First-principles data

- hexagonal Li2CuN (P6/mmm): HSE06 with spin-orbit coupling HSE06 band gap including spin-orbit coupling 0.58 eV, VB-edge spin splitting Δv from HSE06 0.000 meV, HSE06 valence-band-edge Rashba constant 0.00 eV Å, spin splitting at the bottom of the conduction band with the HSE06 hybrid functional 0.000 meV, CBM Rashba splitting coefficient calculated with HSE06 0.00 eV Å, valence-band-edge valley splitting calculated with HSE06 0.000 meV